First-principles data

## CHf2O (R-3m, #166), neutral vacant O site, 28-site supercell, all Δμ = 0 relative to the elemental phases
MACE-MPA-0 (machine-learned potential) results
E_f: 5.04 eV

## Ni4GeSi (Pmn21), neutral Ge-on-Si antisite, 24-atom cell, from the pure elements
PET-OMat-S (machine-learned potential) results
E_f: 0.71 eV

## ordered In0.75Al0.25N (P3m1, #156), neutral antisite In on the Al sublattice, 32-site supercell, all Δμ = 0 relative to the elemental phases
PET-OMat-S (machine-learned potential) results
E_f: 2.16 eV

## Al3NP2 (C222, #21), neutral interstitial Cu atom, 24-site supercell, all Δμ = 0 relative to the elemental phases
PBE results
remark: doubtful: it includes the strain energy of another functional's geometry
E_f: 0.97 eV

## GeMo3Si5 (Fmm2, #42), neutral vacant Si site (next to 3 Ge, 5 Mo and 2 Si), 27-site supercell, all Δμ = 0 relative to the elemental phases
MACE-MPA-0 (machine-learned potential) results
E_f: 1.92 eV

## rock-salt hafnium nitride (Fm-3m, #225), neutral vacant N site, Hf-rich environment, 32 atoms per supercell
SevenNet-l3i5 (machine-learned potential) results
E_f: -0.66 eV

## cesium hafnium iodide (Fm-3m, #225), neutral vacant Cs site, 36-site supercell, all Δμ = 0 relative to the elemental phases
PBE results
E_f: 4.01 eV

## ordered WS1.5Se0.5 (P3m1, #156), neutral vacant W site (next to 3 S and 3 Se), 24-site supercell, all Δμ = 0 relative to the elemental phases
PET-OMat-S+D3(BJ) (machine-learned potential) results
E_f: 5.11 eV

## ordered Sb2Se0.5Te2.5 (P-1, #2), neutral Sb self-interstitial, 30-site supercell, all Δμ = 0 relative to the elemental phases
PET-OMat-S (machine-learned potential) results
remark: doubtful: it includes the strain energy of another functional's geometry
E_f: 2.21 eV

## BST50 (Pm, #6), neutral vacant O site (site 1 of 4), 30-site supercell, all Δμ = 0 relative to the elemental phases
PBEsol results
E_f: 5.34 eV

## GeN2OSi (Cm, #8), neutral vacant O site (next to 2 Ge), 30-site supercell, all Δμ = 0 relative to the elemental phases
SevenNet-0 (machine-learned potential) results
E_f: 3.67 eV

## chalcopyrite As2BeSi, neutral antisite Si on the Be sublattice, 32-site supercell, all Δμ = 0 relative to the elemental phases
r²SCAN results
E_f: 2.86 eV

## HfS2Te2W (P-6m2, #187), neutral vacant Hf site, 24-site supercell, all Δμ = 0 relative to the elemental phases
PBE results
remark: doubtful: it includes the strain energy of another functional's geometry
E_f: 5.83 eV

## ordered GaSe0.5S0.5 (P3m1, #156), neutral antisite S on the Se sublattice (site 1 of 2), 32-site supercell, all Δμ = 0 relative to the elemental phases
PBE+D3(BJ) results
E_f: -0.37 eV

## Mo2TaW5 (Pm, #6), neutral vacant W site (next to 1 Mo, 1 Ta and 6 W), 32-site supercell, all Δμ = 0 relative to the elemental phases
MACE-MPA-0 (machine-learned potential) results
E_f: 3.73 eV

## ordered GaSe0.75S0.25 (P3m1, #156), neutral vacant Se site (site 1 of 3), 32-site supercell, all Δμ = 0 relative to the elemental phases
PBE+D3(BJ) results
E_f: 2.78 eV

## LuO7ScSi2 (C2, #5), neutral Lu self-interstitial, 33-site supercell, all Δμ = 0 relative to the elemental phases
AM05 results
remark: doubtful: it includes the strain energy of another functional's geometry
E_f: 3.74 eV

## niobium oxyphosphate (P4/nmm, #129), neutral vacant Nb site, 28-site supercell, all Δμ = 0 relative to the elemental phases
WC results
remark: doubtful: it includes the strain energy of another functional's geometry
E_f: 18.50 eV

## orthorhombic CuO2Sr, neutral vacant O site (6-fold site), 32-site supercell, all Δμ = 0 relative to the elemental phases
PBEsol results
E_f: 3.95 eV

## Bi3S2Sb3Se4 (P3m1, #156), neutral vacant Se site (site 1 of 4), 36-site supercell, all Δμ = 0 relative to the elemental phases
LDA results
remark: doubtful: it includes the strain energy of another functional's geometry
E_f: 2.21 eV

## CoNiSi2 (Pmc2_1, #26), neutral vacant Si site (next to 4 Co, 2 Ni and 2 Si), 32-site supercell, all Δμ = 0 relative to the elemental phases
PBEsol results
E_f: 3.43 eV

## PtPdNi2 (Pmmm), neutral Pd-on-Pt antisite, 32-atom cell, from the pure elements
SevenNet-0 (machine-learned potential) results
E_f: 0.34 eV

## GeBiSb3Se7 (P3m1), neutral Se-on-Sb antisite (site 3 of 3), 36-atom cell, from the pure elements
r²SCAN results
remark: doubtful: it includes the strain energy of another functional's geometry
E_f: 1.56 eV

## HfNbCN (R3m), neutral N vacancy, 28-atom cell, from the pure elements
PBEsol results
E_f: 2.37 eV